{"formula": "α-cristobalite SiO2(101) with 4.9 single silanols per nm²", "case": "C atom (in C8H21HfN2O2; bonded to 2 H, O and C; one of 2 alike) of the adsorbed product of the step O-Hf(NEtMe)3* + glycol → O-Hf(NEtMe)2(OCH2CH2OH)* + HNEtMe (earlier: Hf(NEtMe)4 binds at O-H and loses NEtMe as HNEtMe), coverage 0.61 per nm²", "xc": "PBEsol ΔSCF on r²SCAN+rVV10 geometries", "remark": "its lab check passed, but had no case like this; the product may have lower forms", "C 1s XPS peak position on a binding-energy scale zeroed at the adsorbate-free surface's vacuum level and calibrated with one measured line [eV]": 292.34}
{"formula": "Ru(0001) (clean surface)", "case": "C atom (bonded to 3 H and C) of intact adsorbed butanal, coverage = 0.99/nm2", "xc": "RPBE ΔSCF on r²SCAN+rVV10 geometries", "remark": "its lab check passed, but had no case like this; the hole is probably overscreened in this small cell; a charge-transfer final state, so the main line may lie higher", "C 1s XPS peak position on a Fermi-referenced binding-energy scale calibrated with one measured line [eV]": 284.98}
{"formula": "hydroxylated monoclinic HfO2(-111), with 2.3 terminal OH and 2.3 bridging OH per nm²", "case": "C atom (bonded to 3 H and C; one of 3 alike) of intact adsorbed tBuCOOH, coverage 0.76 per nm²", "xc": "PBEsol ΔSCF on r²SCAN+rVV10 geometries", "remark": "its lab check passed, but had no case like this; at best metastable, as a reacted form is lower", "C 1s XPS peak position on a binding-energy scale zeroed at the adsorbate-free surface's vacuum level and calibrated with one measured line [eV]": 289.88}
{"formula": "bare alpha-Al2O3 (0001)", "case": "C atom (bonded to H and 2 C; C-C 1.39 to 1.40 Å) of intact adsorbed ZrCp(NMe2)3, coverage = 0.73/nm2", "xc": "HSE06 ΔSCF on r²SCAN+rVV10 geometries", "remark": "its lab check passed, but had no case like this; partly dissociated, with a bond stretched by over 18%; at best metastable, as a reacted form is lower", "C 1s XPS peak position on a binding-energy scale zeroed at the adsorbate-free surface's vacuum level and calibrated with one measured line [eV]": 289.25}